When a surface Ti atom (bonded to 5 O, and to Br of the adsorbate; 0.5 Å below the adsorbate-free surface's top heavy atom) beside reacted HBr (split into Br (on Ti) and H (on O)) on clean (101)-oriented anatase-type TiO2 surface (θ = 0.86 nm⁻²) is calculated with r2SCAN on r2SCAN+rVV10 geometries (remark: other products may be lower), the ground-state Bader charge of Ti is 2.25 e and the Bader charge of Ti with the core hole (hole charge included) is 2.02 e. We ran r2SCAN on r2SCAN+rVV10 geometries on a surface Ti atom (bonded to 8 Si, and to O of the adsorbate; level with the adsorbate-free surface's top heavy atom; one of 2 alike) beside intact adsorbed EtCOOH on bare TiSi2 (001) substrate (C54 phase) (θ = 0.64 nm⁻²) (remark: the thin slab distorts; the surface is metastable, as it has a lower form; a bond of the surface opens) and found that its ground-state Bader charge of Ti is 1.28 e and its Bader charge of Ti with the core hole (hole charge included) is 0.89 e. We ran r2SCAN on r2SCAN+rVV10 geometries on a surface Ti atom (bonded to 5 N, and to O of the adsorbate; 0.1 Å below the adsorbate-free surface's top heavy atom; one of 2 alike) beside intact adsorbed hexafluoroacetylacetone (enol) on bare TiN(100) (coverage 0.86 per nm²) (remark: at best metastable, as a reacted form is lower) and found that its ground-state Bader charge of Ti is 1.90 e, its Bader charge of Ti with the core hole (hole charge included) is 1.53 e and its initial-state Ti 2p3/2 CLS range over like atoms (max − min) is 0.30 eV. We ran r2SCAN on titanium replacing rhodium at the intrinsic stacking fault on the (111) plane in metallic rhodium in Fm-3m, #225 and found that its titanium Bader net charge at the nearest site to the fault plane is 1.54 e, its dNN(Ti), site closest to fault plane is 2.655 Å, its net atomic charge of Ti from Bader analysis, far from the fault is 1.55 e, its Ti nearest-neighbour distance far from the fault plane is 2.669 Å and its V_rel (far from the fault) is 1.0 Å³. When one Ti atom on free-standing pristine monolayer 1H-WSe2, at 6% biaxial tension (where it lands) is calculated with r2SCAN+rVV10, the Bader charge on the Ti atom is 1.19 e, the closest Ti–Se distance is 2.56 Å and the closest Ti–W distance is 2.97 Å. When an added Ti atom (bonded to 6 O at 1.77 to 2.65 Å; 3.2 Å into the monoclinic HfO2(010) from the electrode's outer plane) at Ti on Hf's site (3.2 Å into the monoclinic HfO2(010) from the electrode's outer plane) in a stack of TiN(001)/m-HfO2(010)/TiN(001) (+3.7 O/nm²) is calculated with r2SCAN (remark: one small model of the interface), the ground-state Bader charge of Ti is 2.32 e and the electron accumulation on the atom upon its core ionization, counted over bands within approx. 1 eV of the Fermi level is 1.11. When the Ti_Mo defect in molybdenum mononitride in Pnma, #62 is calculated with r2SCAN, the Bader charge on Ti is 1.73 e, the local magnetic moment on Ti is 0.0 Bohr magnetons, the relaxation volume is -1.1 Å³, the nearest Ti–N separation is 2.12 Å and the nearest Ti–Mo separation is 2.65 Å. When the Ti_Ni defect in nickel monosilicide in Pnma, #62 is calculated with r2SCAN, the Bader charge on Ti is 1.26 e, the local magnetic moment on Ti is 0.0 Bohr magnetons, the relaxation volume is 8.9 Å³, the nearest Ti–Si separation is 2.41 Å and the nearest Ti–Ni separation is 2.56 Å. When a Ti atom (in C4H14N3Ti; bonded to 3 N, and to N of the surface) of the adsorbed product of the step N-Ti(NMe2)3* + NH3 → N-Ti(NH2)(NMe2)2* + HNMe2 (earlier: Ti(NMe2)4 binds at N-H and loses NMe2 as HNMe2) on β-Si3N4(0001) surface with 6.0 NH2 and 6.0 NH groups per nm² (θ = 0.67 nm⁻²) is calculated with r2SCAN on r2SCAN+rVV10 geometries (remark: the product may have lower forms; less sure, as electrons probably drifted into a level that the hole pulls down), the Bader charge of Ti with the core hole (hole charge included) is 1.80 e and the gain in QTAIM electron population of the adsorbate due to the core hole (exaggerates the charge transfer) is 0.39. When a Ti atom (bonded to 4 Cl, and to O of the surface) of intact adsorbed TiCl4 on bare (-111) surface of monoclinic HfO2 (θ = 0.76 nm⁻²) is calculated with r2SCAN on r2SCAN+rVV10 geometries (remark: less sure, as electrons probably drifted into a level that the hole pulls down), the Bader charge of Ti with the core hole (hole charge included) is 1.83 e and the gain in QTAIM electron population of the adsorbate due to the core hole (exaggerates the charge transfer) is 0.55. We ran r2SCAN on a Ti atom (bonded to 2 C at 2.08 Å and 3 Al at 2.82 to 3.12 Å; 2.2 Å into the electrode from the electrode's outer plane) in a stack of amorphous HfO2 between Ti3AlC(001) electrodes (remark: one small model of the interface; the stack's own moments are left out) and found that its ground-state Bader charge of Ti is 1.17 e. When a Ti atom (bonded to 4 O) of gaseous tetrakis(tert-butoxo)titanium (Ti(OtBu)4) (one molecule in free space) is calculated with r2SCAN on r2SCAN+rVV10 geometries, the ground-state Bader charge of Ti is 2.23 e and the Bader charge of Ti with the core hole (hole charge included) is 2.02 e. When a Ti atom (bonded to 4 Br, and to 3 O of the surface) of intact adsorbed TiBr4 on hydroxylated α-Al2O3(0001), with 15.3 bridging OH per nm² (coverage 0.73 per nm²) is calculated with r2SCAN on r2SCAN+rVV10 geometries, the ground-state Bader charge of Ti is 2.05 e. We ran r2SCAN+rVV10 on one Ti atom on free-standing monolayer 1H-MoSe2 with O in place of one Se of the upper face (where it lands from below) and found that its Bader charge on the Ti atom is 1.11 e, its Hirshfeld magnetic moment of Ti is 2.15 Bohr magnetons, its net spin moment is 4 Bohr magnetons, its closest Ti–Se distance is 2.46 Å and its closest Ti–Mo distance is 3.13 Å. When a Ti atom (bonded to 4 Br, and to 4 Ru of the surface) of intact adsorbed TiBr4 on bare Ru(0001) (coverage 0.99 per nm²) is calculated with r2SCAN on r2SCAN+rVV10 geometries (remark: partly dissociated, with a bond stretched by over 18%), the ground-state Bader charge of Ti is 1.46 e, the Bader charge of Ti with the core hole (hole charge included) is 1.11 e and the gain in QTAIM electron population of the adsorbate due to the core hole (exaggerates the charge transfer) is 1.24.